rhombohedral Sn3Ge2C9 (space group R3m, no. 160), at 0.5 GPa / rev-vdW-DF2 / DOS within ~0.4 eV of E_F 0.123 states/eV per atom
trigonal Pb8SSe4Te3 (space group P3m1, no. 156) / PW91 / directionally averaged hole effective mass (harmonic mean) 0.913 m₀